* K2TaSbO6 (Fm-3m), element: Sb: r²SCAN, harmonic square root of the one-axis MSD of antimony atoms at 298 K calculated with the r²SCAN functional 0.045 angstrom
* KNaBe2F6 (C2/c): r²SCAN+rVV10 net magnetic moment μ 0.00 μ_B/atom